First-principles data

r²SCAN predicts that MgRu2Si in Fm-3m has a small-sphere absorption in water over the 400–700 nm range of 24 μm²/μm³ and a small-sphere absorption in water over the 700–1350 nm range of 3.8 μm²/μm³.